Simulation summary

r²SCAN+rVV10 predicts that pyrrole adsorbed on hydroxylated monoclinic ZrO2(-111), with 4.5 bridging OH per nm² (coverage 0.75 × 10¹⁴ cm⁻², molecular state) (remark: not checked against measurements) has an E$_{ads}$ (negative for stable adsorption) of -1.00 eV.
optB88-vdW//rev-vdW-DF2 gives SiCl$_4$/TiSi(210) (Si termination, lattice parameters b < c < a) (remark: the same calculation in rev-vdW-DF2 missed its lab check) an adsorption energy (negative values indicate binding) of -0.66 eV and a ΔE$_{form}$ with HCl, SiH$_4$ and H$_2$ gases as the energy reference of -3.92 eV.